Simulation summary

Calculations on a ferroelectric o-phase (Pca21) Hf0.5Zr0.5O2 (001) layer between two grounded W (110) contacts (8 cation planes thick, ordered alloy, bcc W strained to fit the film, abrupt single-domain model, polarization counted from cubic fluorite, with Sc in place of all the outermost cations and 1/2 O removed for each outermost cation at its top interface, at the top electrode) with r2SCAN+rVV10 (remark: this method missed its lab check; includes any change in the interface's bonding) yield a change in the electron barrier on polarization switching (pointing away from the electrode minus toward it) of 1.61 eV and an effective screening length of 0.148 Å.
With rev-vdW-DF2, we obtain for CH2C(O)CC(CH)O* dissociation into CH2C(O)CCO* and CH* on O-precovered Ir(211) (3.7 O/nm²) (slab area 1.09 × 10⁻¹⁴ cm² per cell) (remark: not checked against measurements) a reaction energy (each species adsorbed separately) of -0.02 eV.